Simulation summary

Q: What does hybrid DFT (HSE06) give for an adatom of Hf on free-standing monolayer 2H-MoSe2 (remark: the same atoms are lower as another defect; not checked against measurements)?
A: The ΔH_f for q = 0 with hcp Hf as the reservoir is 4.37 eV.

Q: What does rev-vdW-DF2 give for Se adsorbed on free-standing single-layer InSe (remark: the same atoms are lower as another defect; not checked against measurements)?
A: The ΔE_f (q = 0, solid Se reference) is 1.24 eV, the neutral defect formation energy (In-rich) is 2.13 eV and the neutral defect formation energy (Se-rich) is 1.24 eV.

Task: estimate the rev-vdW-DF2 result for substitutional Zn on the Mo site in freestanding 2H-MoTe₂ monolayer (remark: not checked against measurements).
Answer: neutral defect formation energy referenced to hcp Zn and bcc Mo 3.28 eV

Q: What does r2SCAN+rVV10 give for a single Ti atom adsorbed on a free-standing 2H-MoS₂ monolayer at +4% biaxial strain (remark: not checked against measurements)?
A: The ΔH_f for q = 0 with hcp Ti as the reservoir is 1.44 eV.

Task: estimate the rev-vdW-DF2 result for nitrogen adatom on free-standing monolayer hexagonal BN (remark: not checked against measurements).
Answer: formation enthalpy of the neutral defect with respect to N₂(g) 4.62 eV, neutral defect formation energy (B-rich) 7.17 eV and neutral defect formation energy (N-rich) 4.62 eV

Q: What does hybrid DFT (HSE06) give for I_Se in free-standing monolayer 1T-PtSe₂ (remark: a hybrid suits the metal reservoir poorly; a lower bound, as the guest's own compounds aren't counted; not checked against measurements)?
A: The neutral defect formation energy under Pt-rich conditions, with μ_I referenced to solid I is 0.34 eV and the neutral defect formation energy under Se-rich conditions, with μ_I referenced to solid I is 1.11 eV.

Task: estimate the hybrid DFT (HSE06) result for substitutional Pb on the Se site in freestanding 2H-WSe₂ monolayer (remark: a lower bound, as the guest's own compounds aren't counted; not checked against measurements).
Answer: formation energy at q = 0 under tungsten-rich conditions with face-centered cubic lead as the Pb source 2.09 eV and formation energy at q = 0 under selenium-rich conditions with face-centered cubic lead as the Pb source 3.06 eV

Q: What does r2SCAN+rVV10 give for P_S–V_S complex with both defects in the same S plane of free-standing monolayer 2H-WS₂ (remark: a lower bound, as the guest's own compounds aren't counted; not checked against measurements)?
A: The neutral formation energy, W-rich, with P from black P is 2.57 eV and the neutral formation energy, S-rich, with P from black P is 5.12 eV.

Task: estimate the hybrid DFT (HSE06) result for Bi_S in free-standing monolayer 1T-SnS₂ (remark: a lower bound, as the guest's own compounds aren't counted; not checked against measurements).
Answer: neutral defect formation energy under Sn-rich conditions, with μ_Bi referenced to solid Bi 1.67 eV and neutral defect formation energy under S-rich conditions, with μ_Bi referenced to solid Bi 2.35 eV

Q: What does r2SCAN+rVV10 give for Cu_Hf in free-standing monolayer 1T-HfS₂ (remark: not checked against measurements)?
A: The formation energy when neutral (from fcc Cu and hcp Hf) is 7.06 eV.

Q: What does r2SCAN+rVV10 give for substitutional defect Se_S in an unsupported GaS sheet one monolayer thick (remark: a lower bound, as the guest's own compounds aren't counted; not checked against measurements)?
A: The neutral defect formation energy under Ga-rich conditions, with μ_Se referenced to solid Se is -1.23 eV and the neutral defect formation energy under S-rich conditions, with μ_Se referenced to solid Se is 0.24 eV.

Q: What does r2SCAN+rVV10 give for Cl on Se's site in free-standing monolayer GaSe (remark: not checked against measurements)?
A: The defect formation energy in the neutral charge state, with chemical potentials set by Cl₂ gas and solid Se is 0.84 eV.